A surface Ge atom (bonded to 3 Ge, and to N of the adsorbate; 0.7 Å below the adsorbate-free surface's top heavy atom) beside intact adsorbed NH3 on clean Ge(100)-p(2×2) surface with asymmetric dimers (at a coverage of 0.78/nm²) was studied in r2SCAN+rVV10, where its shortest Ge–Ge bond equals 2.46 angstrom, its maximum Ge–Ge bond length equals 2.57 angstrom and its bond length between surface Ge and adsorbate N equals 2.12 angstrom.